TiGaSb (P4/nmm) | r2SCAN meta-GGA | Bader volume averaged over Ti sites 11.5 Å^3 | Bader volume averaged over Ga sites 18.6 Å^3 | Bader volume averaged over Sb sites 27.7 Å^3
TlAgVI6 (C2) | r2SCAN+U+rVV10 | Bader volume averaged over Tl sites 31.7 Å^3 | Bader volume averaged over Ag sites 19.6 Å^3 | Bader volume averaged over V sites 11.8 Å^3 | Bader volume averaged over I sites 45.5 Å^3
Na3CuSnSe4 (P2_1/c) | r2SCAN+rVV10 | Bader volume averaged over Na sites 10.0 Å^3 | Bader volume averaged over Cu sites 15.9 Å^3 | Bader volume averaged over Sn sites 20.7 Å^3 | Bader volume averaged over Se sites 38.9 Å^3
Ba6Au3Sb (P2_1/m) | r2SCAN meta-GGA | Bader volume averaged over Ba sites 35.7 Å^3 | Bader volume averaged over Au sites 50.6 Å^3 | Bader volume averaged over Sb sites 58.4 Å^3
TaNb4Zn (P4/mmm) | r2SCAN meta-GGA | Bader volume averaged over Ta sites 18.8 Å^3 | Bader volume averaged over Nb sites 17.3 Å^3 | Bader volume averaged over Zn sites 15.9 Å^3
BaYAu2 (P4/mmm) | r2SCAN meta-GGA | Bader volume averaged over Ba sites 27.4 Å^3 | Bader volume averaged over Y sites 15.6 Å^3 | Bader volume averaged over Au sites 32.5 Å^3
Co6OF11 (Cm) | r2SCAN+U | Bader volume averaged over Co sites 9.0 Å^3 | Bader volume averaged over O sites 13.3 Å^3 | Bader volume averaged over F sites 12.7 Å^3
HfPdAgAl (F-43m) | r2SCAN meta-GGA | Bader volume averaged over Hf sites 13.6 Å^3 | Bader volume averaged over Pd sites 22.3 Å^3 | Bader volume averaged over Ag sites 20.2 Å^3 | Bader volume averaged over Al sites 11.4 Å^3
RbNaHfF6 (P-31c) | r2SCAN meta-GGA | Bader volume averaged over Rb sites 27.8 Å^3 | Bader volume averaged over Na sites 8.2 Å^3 | Bader volume averaged over Hf sites 9.8 Å^3 | Bader volume averaged over F sites 18.3 Å^3
K2PuF7 (C2/c) | r2SCAN+U | Bader volume averaged over K sites 19.0 Å^3 | Bader volume averaged over Pu sites 13.0 Å^3 | Bader volume averaged over F sites 14.0 Å^3
Mo6Mn6P7 (P-6) | r2SCAN meta-GGA | Bader volume averaged over Mo sites 14.0 Å^3 | Bader volume averaged over Mn sites 10.8 Å^3 | Bader volume averaged over P sites 16.0 Å^3
Mg2NbN3 (C2/m) | r2SCAN meta-GGA | Bader volume averaged over Mg sites 4.7 Å^3 | Bader volume averaged over Nb sites 9.4 Å^3 | Bader volume averaged over N sites 14.6 Å^3
Ba2Mn2TiSi2O9(PO4) (P-1) | r2SCAN+U | Bader volume averaged over Ba sites 23.4 Å^3 | Bader volume averaged over Mn sites 10.0 Å^3 | Bader volume averaged over Ti sites 7.6 Å^3 | Bader volume averaged over Si sites 2.8 Å^3 | Bader volume averaged over P sites 2.8 Å^3 | Bader volume averaged over O sites 15.1 Å^3
SrCaH2Cl2 (P4mm) | r2SCAN meta-GGA | Bader volume averaged over Sr sites 17.5 Å^3 | Bader volume averaged over Ca sites 13.6 Å^3 | Bader volume averaged over H sites 10.9 Å^3 | Bader volume averaged over Cl sites 27.9 Å^3
La2Ni3Al5 (Cmc2_1) | r2SCAN meta-GGA | Bader volume averaged over La sites 21.0 Å^3 | Bader volume averaged over Ni sites 23.4 Å^3 | Bader volume averaged over Al sites 13.3 Å^3
CaNiPd (Imma) | r2SCAN meta-GGA | Bader volume averaged over Ca sites 13.0 Å^3 | Bader volume averaged over Ni sites 16.4 Å^3 | Bader volume averaged over Pd sites 21.4 Å^3
Ca2CuAuP2 (P-6m2) | r2SCAN meta-GGA | Bader volume averaged over Ca sites 13.3 Å^3 | Bader volume averaged over Cu sites 17.2 Å^3 | Bader volume averaged over Au sites 24.5 Å^3 | Bader volume averaged over P sites 24.9 Å^3
ZrCrB2 (Amm2) | r2SCAN meta-GGA | Bader volume averaged over Zr sites 12.5 Å^3 | Bader volume averaged over Cr sites 11.4 Å^3 | Bader volume averaged over B sites 9.7 Å^3
Zr2Fe2Ga (P4/mbm) | r2SCAN meta-GGA | Bader volume averaged over Zr sites 14.9 Å^3 | Bader volume averaged over Fe sites 16.9 Å^3 | Bader volume averaged over Ga sites 20.8 Å^3
RaCuScS3 (Cmcm) | r2SCAN meta-GGA | Bader volume averaged over Ra sites 28.7 Å^3 | Bader volume averaged over Cu sites 12.7 Å^3 | Bader volume averaged over Sc sites 10.3 Å^3 | Bader volume averaged over S sites 27.2 Å^3
Ca2P2Se6 (R-3) | r2SCAN+rVV10 | Bader volume averaged over Ca sites 14.3 Å^3 | Bader volume averaged over P sites 15.0 Å^3 | Bader volume averaged over Se sites 34.9 Å^3
HfTi2Ni3PdAs4 (Pm) | r2SCAN meta-GGA | Bader volume averaged over Hf sites 13.3 Å^3 | Bader volume averaged over Ti sites 10.3 Å^3 | Bader volume averaged over Ni sites 12.8 Å^3 | Bader volume averaged over Pd sites 16.8 Å^3 | Bader volume averaged over As sites 20.1 Å^3
Pd3CdH (Pm-3m) | r2SCAN meta-GGA | Bader volume averaged over Pd sites 16.0 Å^3 | Bader volume averaged over Cd sites 15.0 Å^3 | Bader volume averaged over H sites 2.9 Å^3
LiCoSe2 (P-3m1) | r2SCAN meta-GGA | Bader volume averaged over Li sites 3.7 Å^3 | Bader volume averaged over Co sites 10.4 Å^3 | Bader volume averaged over Se sites 26.2 Å^3
KCuPuSe3 (Cmcm) | r2SCAN+rVV10 | Bader volume averaged over K sites 21.0 Å^3 | Bader volume averaged over Cu sites 14.5 Å^3 | Bader volume averaged over Pu sites 19.6 Å^3 | Bader volume averaged over Se sites 33.3 Å^3
chalconatronite (Na2Cu(CO3)2·3H2O) | r2SCAN+U+rVV10 | Bader volume averaged over Na sites 8.1 Å^3 | Bader volume averaged over Cu sites 10.2 Å^3 | Bader volume averaged over H sites 1.9 Å^3 | Bader volume averaged over C sites 3.3 Å^3 | Bader volume averaged over O sites 16.7 Å^3
Ca2Si (P6_3/mmc) | r2SCAN meta-GGA | Bader volume averaged over Ca sites 15.7 Å^3 | Bader volume averaged over Si sites 46.5 Å^3
CrRh2Zn (Fm-3m) | r2SCAN meta-GGA | Bader volume averaged over Cr sites 9.8 Å^3 | Bader volume averaged over Rh sites 16.6 Å^3 | Bader volume averaged over Zn sites 10.6 Å^3
BiCrO3 (P2_1/c) | r2SCAN+U | Bader volume averaged over Bi sites 19.0 Å^3 | Bader volume averaged over Cr sites 7.6 Å^3 | Bader volume averaged over O sites 12.0 Å^3
Ga2SbP (P-4m2) | r2SCAN+rVV10 | Bader volume averaged over Ga sites 17.5 Å^3 | Bader volume averaged over Sb sites 33.8 Å^3 | Bader volume averaged over P sites 27.3 Å^3
SrInGe (C2/m) | r2SCAN meta-GGA | Bader volume averaged over Sr sites 20.7 Å^3 | Bader volume averaged over In sites 28.7 Å^3 | Bader volume averaged over Ge sites 32.1 Å^3
Rh2PtB2 (Cc) | r2SCAN meta-GGA | Bader volume averaged over Rh sites 14.4 Å^3 | Bader volume averaged over Pt sites 16.4 Å^3 | Bader volume averaged over B sites 6.0 Å^3